First-principles data

[r2SCAN+rVV10] hexagonal Sb₂Te (P-3m1): highest mode slope = -0.2 cm-1/GPa, highest mode Gruneisen parameter = -0.04, least Gruneisen parameter of modes from 50 cm-1 = -0.2, bulk modulus = 31 GPa
[r2SCAN+rVV10] monoclinic sulfur trioxide (SO₃) (P2₁/c): highest mode slope = 4.4 cm-1/GPa, highest mode Gruneisen parameter = 0.04, least Gruneisen parameter of modes from 50 cm-1 = 0.0, bulk modulus = 16 GPa
[r2SCAN+rVV10] 3R-MoSe2 (R3m): highest mode slope = 1.5 cm-1/GPa, highest mode Gruneisen parameter = 0.16, least Gruneisen parameter of modes from 50 cm-1 = 0.16, bulk modulus = 37 GPa; vs observed: MoSe2 (P63/mmc): bulk modulus = 45.7 GPa
[r²SCAN] triclinic NdCuW₂O₈ (P-1): highest mode slope = 1.6 cm-1/GPa, highest mode Gruneisen parameter = 0.14, least Gruneisen parameter of modes from 50 cm-1 = -4.9, bulk modulus = 80 GPa
[r²SCAN] monoclinic Ba₂LaNbO₆ (C2/m): highest mode slope = 6.4 cm-1/GPa, highest mode Gruneisen parameter = 1.07, least Gruneisen parameter of modes from 50 cm-1 = 0.2, bulk modulus = 129 GPa
[r2SCAN+rVV10] orthorhombic Ca₂Cu (Pnma): highest mode slope = 5.7 cm-1/GPa, highest mode Gruneisen parameter = 0.76, least Gruneisen parameter of modes from 50 cm-1 = 0.4, bulk modulus = 25 GPa
[r2SCAN+rVV10] hexagonal antiperovskite Ba₃BiN: highest mode slope = 8.5 cm-1/GPa, highest mode Gruneisen parameter = 0.55, least Gruneisen parameter of modes from 50 cm-1 = 0.4, bulk modulus = 29 GPa
[r²SCAN] hexagonal Ba₅Al₅Pb (P-6m2): highest mode slope = 11.3 cm-1/GPa, highest mode Gruneisen parameter = 1.14, least Gruneisen parameter of modes from 50 cm-1 = 0.89, bulk modulus = 31 GPa
[r²SCAN] hexagonal LaPd₅ (P6/mmm): highest mode slope = 4.4 cm-1/GPa, highest mode Gruneisen parameter = 2.32, least Gruneisen parameter of modes from 50 cm-1 = 2.0, bulk modulus = 139 GPa
[r²SCAN] hexagonal La₃CoAlS₇ (P6₃): highest mode slope = 8.7 cm-1/GPa, highest mode Gruneisen parameter = 1.05, least Gruneisen parameter of modes from 50 cm-1 = -0.14, bulk modulus = 58 GPa
[r²SCAN] orthorhombic ZnSiAsP (I2₁2₁2₁): highest mode slope = 7.6 cm-1/GPa, highest mode Gruneisen parameter = 1.38, least Gruneisen parameter of modes from 50 cm-1 = -0.8, bulk modulus = 85 GPa
[r2SCAN+U] orthorhombic cobalt chromate (CoCrO₄) (Cmcm): highest mode slope = 2.0 cm-1/GPa, highest mode Gruneisen parameter = 0.15, least Gruneisen parameter of modes from 50 cm-1 = -0.16, bulk modulus = 73 GPa